{"compound": "PbSnAuSr", "space_group": "Amm2, orthorhombic", "system": "1 + 1 superlattice", "method": "r²SCAN", "average distance from Pb to its 3 nearest neighbors [Å]": 2.862}